Computed values

| crystal | space group | case | theory | remark | result |
|---|---|---|---|---|---|
| tetragonal C1 Mg1 N2 | I-42d, tetragonal | substitutional B impurity at the C site (B<sub>C</sub>), 1/8 substitution | SevenNet-0 (machine-learned potential) | - | substitution energy 0.40 eV |
| cubic Ni1 Pt1 Sc1 Sn1 | F-43m, cubic | - | DFT (r2SCAN) | - | DOS within ~0.4 eV of E<sub>F</sub> 0.567 states/eV per atom |
| trigonal Au2 Ni1 Sc3 (10-10) surface | P-3m1, trigonal | d<sub>slab</sub> = 12.1 Å | BLYP | - | DOS within ~0.2 eV of E<sub>F</sub> 0.809 states/eV per atom |
| trigonal Pd1 Sc6 Si2 | P31m, trigonal | substitutional Ge impurity at the Si site (Ge<sub>Si</sub>), 1/6 substitution | DFT-PBEsol | doubtful: the cells may differ in a second way, such as a distortion that only some of them made, so their differences needn't come from the stated change | substitution energy -0.28 eV |
| hexagonal Ba3 O9 Ru2 Zr1 | P6<sub>3</sub>/mmc, hexagonal | substitutional P impurity at the O site (P<sub>O</sub>) (next to 2 Ru), 1/18 substitution | DFT-PBEsol | - | substitution energy 4.25 eV |
| tetragonal Cl5 Fr2 O1 Ta1 (100) surface | I4mm, tetragonal | d<sub>slab</sub> = 14.2 Å | DFT (r2SCAN) | - | electron affinity 3.92 eV |
| trigonal Hf3 S2 Se1 Te3 | P31m, trigonal | two-dimensional structure, 3 ML | HSE06+D3(BJ) | - | calculated minimum direct band gap 1.233 eV |
| Ba2AlTe4 | P21/m | neutral Te vacancy (site 3 of 3), 28-atom cell, from the pure elements | MACE-MPA-0 (machine-learned potential) | doubtful: the cells may differ in a second way, such as a distortion that only some of them made, so their differences needn't come from the stated change | energy of formation 0.75 eV |
| wurtz-kesterite Li<sub>2</sub>ZnGeSe<sub>4</sub> | - | substitutional S impurity at the Se site (S<sub>Se</sub>) (site 3 of 4), 1/16 substitution | DFT-PBEsol | - | substitution energy -0.30 eV |
| Ti2Ni2Sn | P42/mnm | (100) surface, 10.1 Å film | MACE-MPA-0 (machine-learned potential) | - | surface energy 1.72 J m⁻² |
| YAB (YAl<sub>3</sub>B<sub>4</sub>O<sub>12</sub>) | - | substitutional Ge impurity at the B site (Ge<sub>B</sub>) (site 1 of 2), 1/8 substitution | DFT (LDA) | doubtful: differences from other cells or methods may come from unequal k-meshes, smearings or other settings | max. atomic spin moment m<sub>s</sub> 0.203 μ_B |
| fluorite-type CoSi2 | Fm-3m | As substituting for Co, 1 in 8 | OFR2 | doubtful: it includes the strain energy of another functional's geometry | substitution energy 2.91 eV |
| MgHg2ZnS4 | P3m1 | - | DFT-PBEsol | - | formation energy per atom -0.63 eV atom⁻¹ |
| NiAs-type AlAs | P63/mmc | Bi substituting for Al, 6.25% Bi | DFT-PBEsol | - | DOS within ~0.4 eV of E<sub>F</sub> 0.257 states/eV per atom |
| tetragonal Pt1 Ru1 Sc1 Sn1 (100) surface | I-4m2, tetragonal | d<sub>slab</sub> = 8.6 Å | optB88-vdW | doubtful: it includes the strain energy of another functional's geometry | surface energy 1.57 J m⁻² |
| B1 UAs (001) surface | - | d<sub>slab</sub> = 14.2 Å | DFT-PBEsol | - | max. atomic spin moment m<sub>s</sub> 2.004 μ_B |
| triclinic Pb1 S2 Sn1 | P-1, triclinic | neutral S antisite on the Sn site (S<sub>Sn</sub>), calculated in a cell of 32 atoms | DFT (LDA) | doubtful: the cells may differ in a second way, such as a distortion that only some of them made, so their differences needn't come from the stated change | calculated HOMO-LUMO gap 0.112 eV |
| monoclinic Pt1 S1 Se1 | C2/m, monoclinic | two-dimensional structure, thickness 1 layer | HSE12 | - | ionization potential (IP) 6.57 eV |
| MgLa14Bi | P4/mmm | neutral La vacancy (site 5 of 5), 32-atom cell | DFT-PBEsol | - | DOS within ~0.4 eV of E<sub>F</sub> 1.388 states/eV per atom |
| orthorhombic N4 Sc3 Ti1 | Cmmm, orthorhombic | neutral Sc monovacancy (V<sub>Sc</sub>) (site 1 of 2), calculated in a cell of 32 atoms | r2SCAN+rVV10 | - | DOS within ~0.4 eV of E<sub>F</sub> 0.107 states/eV per atom |
| SnGe5Te6 | Cm | neutral Sn-on-Te antisite (site 5 of 6), 36-atom cell | hybrid DFT (HSE06) | - | calculated widest DOS gap near the Fermi level E<sub>F</sub> 0.528 eV; calculated HOMO-LUMO gap 0.000 eV |
| orthorhombic Ir1 P1 Zr1 | Pnma, orthorhombic | - | OFR2 | - | DOS within ~0.4 eV of E<sub>F</sub> 0.245 states/eV per atom |
| trigonal Cd1 Mg1 O6 Zn4 | P3, trigonal | neutral O monovacancy (V<sub>O</sub>) (next to 1 Cd, 1 Mg and 2 Zn), 36-atom simulation cell, with respect to the elemental phases | SevenNet-l3i5 (machine-learned potential) | - | energy of formation 3.95 eV |
| monoclinic As5 Ga6 P1 (100) surface | C2, monoclinic | d<sub>slab</sub> = 11.9 Å | r2SCAN+SOC | - | electron affinity 3.98 eV |